DFT results

We ran r²SCAN on PBEsol geometries on a random distribution of silicon vacancies in Mo<sub>3</sub>Si (Pm-3n) (6.2 defects per 100 lattice sites, i.e. 25% of the Si sublattice) and found that its density of states at the Fermi level is 0.41 states/(eV atom).

We ran DFT-r2SCAN on a suspended (001)-oriented film, 1.07 nm in thickness, of TiSi<sub>2</sub> (Fddd) (thickness of 5 atomic layers, top surface covered by an ordered layer of adsorbed hydrogen at 5.1 atoms nm⁻², lattice parameters ordered a < b < c) and found that its density of states at the Fermi energy per conductor atom is 0.394 states/(eV atom).

When a free-standing wire, 0.95 nm across and running along [100], of RhAl (Pm-3m) (wire stoichiometry Al<sub>8</sub>Rh<sub>8</sub>, 16 atoms in the 1D unit cell) is calculated with PBEsol on rescaled r²SCAN geometries, the density of states at the Fermi level is 0.392 states/(eV atom).

When P randomly substituted for Si in NiSi (Pnma) (6.2 defects per 100 lattice sites, i.e. 12% of the Si sublattice) is calculated with r²SCAN on PBEsol geometries, the density of states at the Fermi level is 0.30 states/(eV atom).

We ran DFT-PBEsol on Si randomly substituted for W in W (Im-3m) (6.0 defects per 100 lattice sites) and found that its density of states at the Fermi level is 0.41 states/(eV atom).

When a suspended (111)-oriented film, 0.66 nm in thickness, of Rh (Fm-3m) (3-atomic-layer slab, ordered F adsorption on the top side at a coverage of 8 × 10¹⁴ atoms/cm²) is calculated with PBEsol on rescaled r²SCAN geometries, the density of states at the Fermi energy per conductor atom is 1.39 states/(eV atom).

When randomly distributed O interstitials in Al<sub>3</sub>Sc (Pm-3m) (5.8 defects per 100 lattice sites) is calculated with DFT-PBEsol, the density of states at the Fermi level is 0.35 states/(eV atom).

We ran DFT-r2SCAN on a free-standing 1.05 nm thick (110) film of RuAl (Pm-3m) (5 atomic layers, with 7.9 O atoms/nm² adsorbed in an ordered layer on the top face) (remark: magnetic here, unlike the bulk, perhaps spuriously; functionals differ widely on its moments) and found that its density of states at the Fermi energy per conductor atom is 0.784 states/(eV atom).

We ran DFT-PBEsol on chemical (antisite) disorder in Pd<sub>2</sub>Al<sub>3</sub> (P-3m1) (degree of long-range order η = 0.75, 1 for perfect order, 0 for a random alloy) and found that its density of states at the Fermi level is 0.28 states/(eV atom) and its per-atom energy increase over the pristine crystal is 0.135 eV/atom.

We ran r²SCAN on PBEsol geometries on Si randomly substituted for Ti in Ti<sub>5</sub>Si<sub>3</sub> (P6<sub>3</sub>/mcm) (6.2 defects per 100 lattice sites, i.e. 10% of the Ti sublattice) and found that its density of states at the Fermi level is 0.62 states/(eV atom).

We ran DFT-PBEsol on P randomly substituted for Cu in Cu (Fm-3m) (12.0 defects per 100 lattice sites) and found that its density of states at the Fermi level is 0.30 states/(eV atom).

We ran DFT-r2SCAN on a free-standing wire, 1.66 nm across and running along [110], of NiSi<sub>2</sub> (Fm-3m) (wire stoichiometry Ni<sub>21</sub>Si<sub>42</sub>, 63 atoms in the 1D unit cell) and found that its density of states at the Fermi level is 0.288 states/(eV atom).